Calculated properties

amorphous Si3N4 with 4.3 NH2 and 4.3 NH per nm², reaction N-[C3H7Cl2Si]* + Hf(NMe2)4 → N-Hf(NMe2)3* + [C3H7Cl2Si]NMe2 (Hf(NMe2)4 = tetrakis(dimethylamido)hafnium) at a full inhibitor layer of trichloro(propyl)silane (bound by Si(nPr)Cl3 + H* → SiC3H7Cl2* + HCl; 2.6 per nm²), less one molecule per cell,, 1.16 nm² cell, gas at 10 Pa
functional: transition-state theory on HSE06-D3(BJ)//r2SCAN+rVV10
remark: not checked against measurements; a higher saddle may lie on the way; from a constrained structure, not a true saddle; its edge-sharing tetrahedra may be unusually reactive; one patch of a glass that a learned potential made; the slab has a lower form; with estimated vibrations
log10 of the rate constant from the adsorbed state in s⁻¹ at 250 °C: -19.5

amorphous HfO2 with 6.7 OH per nm², reaction O-H* + Hf(NMe2)4 → O-Hf(NMe2)3* + HNMe2 (Hf(NMe2)4 = tetrakis(dimethylamido)hafnium) at a full inhibitor layer of hexanethiol (bound by HexSH + OH* → C6H13S* + H2O; 4.2 per nm²), less one molecule per cell,, 1.19 nm² cell, gas at 10 Pa
functional: transition-state theory on optB88-vdW//r2SCAN+rVV10
remark: not checked against measurements; an unconfirmed saddle; one patch of a glass that a learned potential made; with estimated vibrations
log10 of the rate constant from the adsorbed state in s⁻¹ at 250 °C: -1.2

amorphous SiO2 with 4.1 OH per nm², reaction O-[C4H12NSi]* + HfCp(OMe)3 → O-Hf(C5H5)(OMe)2* + [C4H12NSi]OMe (HfCp(OMe)3 = (cyclopentadienyl)trimethoxohafnium) at a full inhibitor layer of bis(dimethylamino)dimethylsilane (bound by SiMe2(NMe2)2 + H* → SiC4H12N* + C2H7N; 2.1 per nm²), 1.45 nm² cell, gas at 10 Pa
functional: transition-state theory on optB88-vdW//r2SCAN+rVV10
remark: not checked against measurements; an unconfirmed saddle; one patch of a glass that a learned potential made; the slab has a lower form; with estimated vibrations
log10 of the rate constant from the adsorbed state in s⁻¹ at 250 °C: -8.1

amorphous Al2O3 with 7.2 OH per nm², reaction [C6H4N3]* + MoO2Cl2 → Cl* + [C6H4N3]MoO2Cl at a full inhibitor layer of benzotriazole (bound by benzotriazole + OH* → C6H4N3* + H2O; 3.6 per nm²), 1.11 nm² cell, gas at 10 Pa
functional: transition-state theory on rev-vdW-DF2//r2SCAN+rVV10
remark: not checked against measurements; from a constrained structure, not a true saddle; one patch of a glass that a learned potential made; the slab has a lower form; the top may be a constrained point on the way into the layer; with estimated vibrations
log10 of the rate constant from the adsorbed state in s⁻¹ at 400 °C: -4.4